DFT results

LDA run on AuPt (space group Cmmm) finished: DOS within ~0.2 eV of EF = 0.567 states/eV per atom, Fermi velocity averaged over the Fermi surface = 6.879 10⁵ m/s
r2SCAN+SOC run on Y6Sb5Se (space group C2/m), (010) surface, 12.8 Å film finished: DOS within ~0.2 eV of EF = 0.295 states/eV per atom
GGA-PBEsol run on BiRhCa (010) surface (space group Pnma), slab thickness = 4.7 Å finished: DOS within ~0.2 eV of EF = 0.564 states/eV per atom
HISS run on NbLaPO (space group P4/nmm) finished: DOS within ~0.2 eV of EF = 0.325 states/eV per atom
HSE run on TiLaGe (100) surface (space group P4/nmm), slab thickness = 8.2 Å finished: DOS within ~0.2 eV of EF = 0.294 states/eV per atom, spin polarization P close to the Fermi level = -4.34 %, highest spin moment of any atom = 0.946 μB
BLYP run on CuMnZr2 (110) surface (space group P4/mmm), slab thickness = 9.0 Å finished: DOS within ~0.2 eV of EF = 1.029 states/eV per atom
GGA-PBEsol run on Al4RhIr2Ca (10-10) surface (space group R-3m), slab thickness = 3.6 Å (remark: doubtful) finished: DOS within ~0.2 eV of EF = 0.440 states/eV per atom
MS-B86bl run on Sr2P (space group R-3m) finished: DOS within ~0.2 eV of EF = 0.467 states/eV per atom, Fermi velocity averaged over the Fermi surface = 3.747 10⁵ m/s
GGA-PBEsol run on MnFe2Ni (space group I4/mmm), (100) surface, 3.5 Å film finished: DOS within ~0.2 eV of EF = 1.064 states/eV per atom, spin polarization P close to the Fermi level = -65.75 %, highest spin moment of any atom = 3.755 μB
LDA run on TaSe2 (space group R-3m) finished: DOS within ~0.2 eV of EF = 0.562 states/eV per atom, Fermi velocity averaged over the Fermi surface = 4.820 10⁵ m/s
LDA run on Al3CoTi4 (010) surface (space group Cm), slab thickness = 6.0 Å finished: DOS within ~0.2 eV of EF = 1.038 states/eV per atom
HSE run on InAuZr (11-20) surface (space group P63mc), slab thickness = 9.1 Å finished: DOS within ~0.2 eV of EF = 0.564 states/eV per atom
rVV10 run on PtSnTi2Se8 (space group C2/m), two-dimensional (2D) nanosheet, 2 layers thick finished: DOS within ~0.2 eV of EF = 0.226 states/eV per atom
GGA-PBEsol run on Sc5SiTe4 (100) surface (space group I4/m), slab thickness = 9.1 Å finished: DOS within ~0.2 eV of EF = 0.612 states/eV per atom
LDA run on Ti2HfSi2 (space group P4/mbm) finished: DOS within ~0.2 eV of EF = 0.788 states/eV per atom
r2SCAN+SOC run on Ga4CuPt (101) surface (space group P4/mmm), slab thickness = 13.5 Å finished: DOS within ~0.2 eV of EF = 0.360 states/eV per atom